* tetragonal SrRu₂P₂ (No. 139), Ru-site Ir, site fraction 1/10: r2SCAN-L DOS near EF (about ±0.4 eV) 0.330 states/eV per atom
* tetragonal Sc₄CS₃ (No. 139): r2SCAN+rVV10 DOS near EF (about ±0.4 eV) 0.333 states/eV per atom
* Sc10In3Te3 (P-62m), Sn substituting for In, 1 in 6: GGA-PBEsol DOS near EF (about ±0.4 eV) 0.846 states/eV per atom
* trigonal InBi₄Se₇ (No. 164), neutral Se-site vacancy (site 2 of 4), 36-atom host supercell: rVV10 DOS near EF (about ±0.4 eV) 0.210 states/eV per atom